Calculated properties

Q: What does HSE06 hybrid DFT give for substitutional N on the O site in tetragonal germania (total magnetization (μB): 0 for q = +5, 1 for q = +4, metastable minimum for q = +4) (remark: it has rearranged away from the named sites; the same atoms are lower as another defect; an unsure charge correction; from an extrapolated curve; such values missed their lab check)?
A: The reorganization energy in charge state +4, from the optimized geometry of charge state +5 is 1.15 eV and the Huang–Rhys factor S for relaxation in charge state +4 from the geometry of charge state +5 is 25.

Task: estimate the rev-vdW-DF2 result for the band of the O-H stretch of OH bonded to Si (one mode per cell) at the reacting site before the step Zr-O-H* + HfCl4 → Zr-O-HfCl3* + HCl (earlier: ZrCl4 binds at O-H and loses Cl as HCl, then H2O replaces the grafted group's Cl with OH, releasing HCl (three times)) on α-cristobalite SiO2(101) with 4.9 single silanols per nm² (1.6 nm² cell).
Answer: average length of the stretching bonds 0.975 Å